First-principles data

amorphous HfO2 on monolayer WSe2, Se atom (bonded to 3 W at 2.49 to 2.50 Å; 3.5 Å from the defect's centre; 1.4 Å into the monolayer WSe2 from the other interface) at a Se vacancy (charge 0; 1.6 Å into the monolayer WSe2 from the interface) in a stack by HSE06 on HSE06+D3(BJ) geometries (remark: one small model of the interface) -> q$_{IAO}$(Se) in the ground state -0.12 e